Simulation summary

crystal & system & theory & remark & Se 3d core-electron binding energy shift (ΔCEBE) relative to the pristine lattice [eV] \\
\hline
sphalerite ZnSe & vacancy–nitrogen defect pair (Va$_\text{Se}$–N$_\text{Se}$), charge +1, atom: Se with 4 Zn at 2.37 to 2.50 Å, 4.0 Å from the defect & PBEsol ΔSCF on r2SCAN geometries & such values missed their lab check, which had only other elements & 0.49 \\